Calculated properties

## orthorhombic BaCaSn$_2$O$_6$ (#31)
evGW@r2SCAN results
theoretical max. energy gap near E$_F$: 3.979 eV
theoretical HOMO-LUMO gap: 3.979 eV

## trigonal Mo$_2$SSe$_2$Te (#156)
GW (G₀W₀@r2SCAN) results
theoretical max. energy gap near E$_F$: 0.891 eV
theoretical HOMO-LUMO gap: 0.891 eV

## rhombohedral CdSe (cadmium selenide) (#160)
DD-RSH-CAM results
theoretical max. energy gap near E$_F$: 1.963 eV
theoretical HOMO-LUMO gap: 1.963 eV
measured: CdSe (hexagonal (α)): band gap = 1.7 eV (direct)

## rhombohedral In$_3$GaAl$_2$N$_6$ (#146), neutral Al on the In site ($\mathrm{Al_{In}}$), 24-atom cell
HISS results
theoretical max. energy gap near E$_F$: 2.824 eV
theoretical HOMO-LUMO gap: 2.824 eV